{"compound": "cubic Y2O3", "system": "complex of nitrogen at the oxygen position and aluminum at the yttrium position, charge 0, spin 1/2, on the Y site with 6 O at a mean 2.28 Å, about C1 symmetry, nucleus: Y with 5 O at 2.23 to 2.34 Å and 1 N at 2.46 Å, 2.46 Å from the atom with the most spin", "method": "HSE", "remark": "the isotropic part lacks core polarization", "A_iso(⁸⁹Y) [MHz]": 6.09, "axial component b of the ⁸⁹Y hyperfine tensor (where A∥ = a + 2b) [MHz]": -0.27}
{"compound": "alpha-Al2O3", "system": "complex of yttrium at the aluminum position and lanthanum at the aluminum position, charge -1, spin 1/2, about C1 symmetry, nucleus: Y with 7 O at 2.08 to 3.04 Å, part of the defect and with the most spin", "method": "r2SCAN on HSE06 geometries", "remark": "hardly checked against measurements for such a metal; the orbital term is left out, and may be large; the isotropic part lacks core polarization", "A_iso(⁸⁹Y) [MHz]": -78.1, "axial component b of the ⁸⁹Y hyperfine tensor (where A∥ = a + 2b) [MHz]": -7.14}
{"compound": "monoclinic HfO2", "space_group": "P21/c", "system": "complex of a lithium interstitial and yttrium at the hafnium position, charge +1, spin 1/2, about C1 symmetry, nucleus: Y with 7 O at 2.16 to 2.35 Å, part of the defect, 2.28 Å from the atom with the most spin", "method": "r2SCAN on HSE06 geometries", "remark": "a lower, rearranged state exists; the isotropic part lacks core polarization", "A_iso(⁸⁹Y) [MHz]": 3.61, "axial component b of the ⁸⁹Y hyperfine tensor (where A∥ = a + 2b) [MHz]": -0.22}
{"compound": "ordered Hf0.5Zr0.5O2", "space_group": "Pc", "system": "complex of yttrium at the hafnium position and strontium at the hafnium position, polar orthorhombic phase, Hf and Zr in alternate (001) planes, charge 0, spin 1/2, about C1 symmetry, nucleus: Y with 8 O at 2.11 to 2.53 Å, part of the defect, 4.35 Å from the atom with the most spin", "method": "DD-PBE0 on HSE06 geometries", "remark": "a lower, rearranged state exists; the isotropic part lacks core polarization", "A_iso(⁸⁹Y) [MHz]": -0.42, "axial component b of the ⁸⁹Y hyperfine tensor (where A∥ = a + 2b) [MHz]": -0.32}
{"compound": "wurtzite AlN", "space_group": "P63mc", "system": "O on N's site next to Y on Al's site, charge 0, spin 1/2, about C1 symmetry, nucleus: Y with 4 N at 2.14 to 2.92 Å and 1 O at 2.22 Å, part of the defect, 2.99 Å from the atom with the most spin", "method": "PBEsol on HSE06 geometries", "remark": "this charge is never the stable one; the isotropic part lacks core polarization", "A_iso(⁸⁹Y) [MHz]": -69.2, "axial component b of the ⁸⁹Y hyperfine tensor (where A∥ = a + 2b) [MHz]": -9.51}
{"compound": "diamond-cubic Ge", "space_group": "Fd-3m", "system": "substitutional yttrium, at the measured lattice, charge 0, spin 1/2, about C3v symmetry, nucleus: Y with 10 Ge at 2.69 to 3.58 Å, part of the defect, 3.58 Å from the atom with the most spin", "method": "DD-PBE0 on HSE06 geometries", "remark": "this charge is never the stable one; probably depends on the cell's size; sensitive to the k-mesh; the isotropic part lacks core polarization", "A_iso(⁸⁹Y) [MHz]": -42.5, "axial component b of the ⁸⁹Y hyperfine tensor (where A∥ = a + 2b) [MHz]": -1.01}